Ca4RuO6 [R-3c], -1.6% uniaxial strain along [0001] by PBEsol -> magnetization M 0.18 Bohr magnetons per atom